DFT results

- Mg2Pb2Se3Te (Cm): PET-OMAD-S (machine-learned potential) incompressibility 46 GPa
- AlNiP (P4/nmm): PBEsol incompressibility 142 GPa
- Cu2GaAlTe2Se2 (C2): PBEsol incompressibility 63 GPa
- SrZn3O4 (Pm-3m): vdW-DF-C09 incompressibility 143 GPa
- VWRhAg (Pmmm): r²SCAN incompressibility 236 GPa
- ScHfW4 (F-43m): PET-OMAD-S (machine-learned potential) incompressibility 201 GPa
- LuAlWO6 (P312): PET-MAD-S 1.6 (machine-learned potential) incompressibility 169 GPa
- SrGaTlS4 (P4/nbm): PBEsol incompressibility 36 GPa
- GeGaSbSe (P3m1): rVV10 incompressibility 32 GPa
- ZrZnCu4 (F-43m): PBEsol incompressibility 152 GPa
- Te (P3121), at 1.5 GPa: PBEsol incompressibility 47 GPa; vs observed: Te (hexagonal, P3121) at ambient pressure: bulk modulus = 23.02 GPa
- K2MgCdP2 (P-4m2): PET-OMAD-S (machine-learned potential) incompressibility 31 GPa
- YRhGe3 (I4mm): PBEsol incompressibility 112 GPa
- ZnBi2F8 (C2/m): SevenNet-l3i5 (machine-learned potential) incompressibility 62 GPa
- ordered Ba0.125Sr0.875Si2 (Pm): PBEsol incompressibility 38 GPa
- CdMgSn (P4/nmm): rVV10 incompressibility 41 GPa
- CaIrGe2 (R-3m): PBEsol incompressibility 87 GPa
- CaLaCdCu (F-43m): r²SCAN incompressibility 46 GPa
- Li3Nb2VCo3Al3 (Imm2): revPBE0 incompressibility 156 GPa
- In2BSb3 (I-4m2): PBEsol incompressibility 54 GPa
- MgHgSi2Sb4 (I-4): PET-OMAD-S (machine-learned potential) incompressibility 47 GPa
- ordered MgCl1.5Br0.5 (Pmm2): PET-OMat-S+D3(BJ) (machine-learned potential) incompressibility 15 GPa
- Sc2InAl2N5 (I4mm): PBEsol incompressibility 208 GPa
- ZnSc2GeN4 (I-4): PBEsol incompressibility 159 GPa